First-principles data

Formula & Space group & System & Theory & Remark & ⁵⁵Mn Fermi contact parameter [MHz] & A$_{aniso}$(⁵⁵Mn) (A∥ = A$_{iso}$ + 2A_aniso) [MHz] \\
\hline
Ge & - & Mn substitutional (MnGe), at the measured lattice, charge -1, spin 2, about Cs symmetry, nucleus: Mn with 4 Ge at 2.46 to 2.50 Å, part of the defect and with the most spin & HSE06 & transition-metal guests' couplings missed their lab check; the orbital term is left out, and may be large & -51.1 & -8.68 \\
wurtzite GaN & P63mc & In on Ga's site next to Mn on Ga's site, charge 0, spin 2, about Cs symmetry, nucleus: Mn with 4 N at 1.92 to 2.03 Å, part of the defect and with the most spin & r²SCAN on HSE06 geometries & transition-metal guests' couplings missed their lab check; the orbital term is left out, and may be large & -70.6 & 19.6 \\